Within HSEsol, tetragonal AgAu4Ni (1 1 0) (No. 123) (8.1 Å thick) is found to have a workfunction of 4.96 eV.